Calculated properties

Compound & Space group & System & Functional & Site-averaged isomer shift δ$_{IS}$ (rel. to SmPd$_3$ source) [mm/s] \\
\hline
Ba$_5$Gd$_8$Zn$_4$O$_{21}$ & No. 87 & 155Gd Mössbauer effect & DFT-r2SCAN & 0.50 \\
Gd3Cu2Ge4 & C2/m & 155Gd Mössbauer spectrum & DFT-r2SCAN & 0.59 \\
Gd$_2$V$_2$O$_7$ & No. 2 & 155Gd Mössbauer effect & DFT-r2SCAN & 0.57 \\
Gd3NbO7 & P-1 & 155Gd Mössbauer spectrum & DFT-r2SCAN & 0.54 \\
Gd$_5$Mg$_3$ & No. 123 & 155Gd Mössbauer effect & DFT-r2SCAN & 0.19 \\
Gd$_3$Y$_5$O$_{12}$ & No. 1 & 155Gd Mössbauer effect & DFT-r2SCAN & 0.48 \\
Gd4GaSbS9 & Aea2 & 155Gd Mössbauer spectrum & DFT-r2SCAN & 0.55 \\
Gd2TiO5 & P21/c & 155Gd Mössbauer spectrum & DFT-r2SCAN & 0.54 \\
Gd3Pt2Si4 & C2/m & 155Gd Mössbauer spectrum & DFT-r2SCAN & 0.53 \\
Gd$_3$CBr$_5$ & No. 2 & 155Gd Mössbauer effect & r2SCAN+rVV10 & 0.63 \\
GdPS & No. 62 & 155Gd Mössbauer effect & DFT-r2SCAN & 0.59 \\
Cs$_2$Gd$_7$SiCl$_{18}$ & No. 148 & 155Gd Mössbauer effect & r2SCAN+rVV10 & 0.58 \\
Gd$_5$Ru$_{19}$P$_{12}$ & No. 189 & 155Gd Mössbauer effect & DFT-r2SCAN & 0.53 \\
Gd$_6$CrSi$_2$S$_{14}$ & No. 1 & 155Gd Mössbauer effect & DFT-r2SCAN & 0.61 \\
Gd$_3$Co$_2$Ge$_3$ & No. 63 & 155Gd Mössbauer effect & DFT-r2SCAN & 0.41 \\
Rb$_2$Gd$_2$Te$_3$S & No. 156 & 155Gd Mössbauer effect & r2SCAN+rVV10 & 0.54 \\
Gd$_2$Zr$_2$O$_7$ & No. 14 & 155Gd Mössbauer effect & DFT-r2SCAN & 0.52 \\
Gd$_3$YO$_6$ & No. 36 & 155Gd Mössbauer effect & DFT-r2SCAN & 0.52 \\
GdAl & No. 57 & 155Gd Mössbauer effect & DFT-r2SCAN & 0.30 \\
Gd$_3$Si$_2$S$_8$Br & No. 15 & 155Gd Mössbauer effect & DFT-r2SCAN & 0.63 \\
CaGd4O7 & P-1 & 155Gd Mössbauer spectrum & DFT-r2SCAN & 0.49 \\
Ba$_4$Gd$_2$Cd$_3$S$_{10}$ & No. 36 & 155Gd Mössbauer effect & r2SCAN+rVV10 & 0.50 \\
Gd$_3$Lu$_5$O$_{12}$ & No. 1 & 155Gd Mössbauer effect & DFT-r2SCAN & 0.47 \\
Gd5Sn3O & P63/mcm & 155Gd Mössbauer spectrum & DFT-r2SCAN & 0.47 \\
Gd$_5$Tc$_2$O$_{12}$ & No. 12 & 155Gd Mössbauer effect & DFT-r2SCAN & 0.52 \\
Gd$_2$VO$_4$(PO$_4$) & No. 119 & 155Gd Mössbauer effect & DFT-r2SCAN & 0.60 \\
Ba$_3$Gd$_4$O$_9$ & No. 155 & 155Gd Mössbauer effect & DFT-r2SCAN & 0.44 \\
Gd$_2$InSbO$_7$ & No. 74 & 155Gd Mössbauer effect & DFT-r2SCAN & 0.58 \\
BaGd2Se4 & Pnma & 155Gd Mössbauer spectrum & r2SCAN+rVV10 & 0.51 \\
Gd$_2$CoSiI$_2$ & No. 156 & 155Gd Mössbauer effect & r2SCAN+rVV10 & 0.47 \\
Gd$_3$(BO$_3$)S$_3$ & No. 2 & 155Gd Mössbauer effect & DFT-r2SCAN & 0.57 \\
Gd2W2O9 & P21/c & 155Gd Mössbauer spectrum & DFT-r2SCAN & 0.61 \\